Computed values

| Crystal | Space group | Theory | Formation energy referenced to the I-4 phases of Zr2GeSiO8 and Hf2GeSiO8 [meV atom⁻¹] |
|---|---|---|---|
| HfZrGeSiO8 | I-4, #82 | PBE | 0.327 |